DFT results

r2SCAN predicts that Cu2 In1 Se4 Zn1 (I-42m, no. 121) has an elastic constant (C11) of 82.2 GPa, an elastic constant (C12) of 57.5 GPa, an elastic constant (C13) of 56.2 GPa, an elastic constant (C33) of 82.4 GPa, an elastic constant (C44) of 31.4 GPa and an elastic constant (C66) of 28.0 GPa.
r2SCAN predicts that Al4 Fe8 Y1 (I4/mmm, no. 139) has a resistivity times mean free path along worst axis of 16.7 ×10⁻¹⁶ Ω m² and a spin polarisation of current of 55 %.
r2SCAN gives Am5 La1 N6 (C2/m, no. 12) a resistivity times mean free path along worst axis of 33.2 ×10⁻¹⁶ Ω m² and a spin polarisation of current of 100 %.
r²SCAN+rVV10 predicts that HfSnS4 (C2/m) has a field gradient Vzz (Hf) of 9.03 ×10²¹ V/m², a field gradient's asymmetry (Hf) of 0.23, a quadrupole coupling size (Hf) of 735 MHz, a highest NQR line (Hf) of 157 MHz, a field gradient Vzz (Sn) of 4.75 ×10²¹ V/m² and a field gradient's asymmetry (Sn) of 0.10.
r2SCAN gives Ca2 O18 Ru7 (P-1, no. 2) a gap slope with pressure of -4.0 meV/GPa, a calculated gap slope with log volume of 0.49 eV, a calculated least direct gap slope with log volume of 0.66 eV, a log moment slope with log volume of 0.31 and a hydrostatic bulk modulus of 123 GPa.
r²SCAN+rVV10 gives Cu2 Mg1 Sn1 Te4 (Pmn2_1, no. 31) an electrons per atom (filled shells, Cu 3d) of 9.8, a band centre from the valence band top (filled shells, Cu 3d) of -2.25 eV, an electrons per atom (filled shells, Sn 5s) of 1.4, a band centre from the valence band top (filled shells, Sn 5s) of -8.40 eV, an electrons per atom (filled shells, Sn 5p) of 2.2 and an electrons per atom (filled shells, Te 5s) of 1.8.
r2SCAN gives Al2 C1 Cu1 Ti3 (Fd-3m, no. 227) an elastic constant (C11) of 303 GPa, an elastic constant (C12) of 84.8 GPa and an elastic constant (C44) of 128 GPa.
r2SCAN gives Ga1 Ge2 Sr8 (C2/m, no. 12) an electrons per atom (filled shells, Ge 4p) of 4.3 and a band centre from the Fermi level (filled shells, Ge 4p) of -1.69 eV.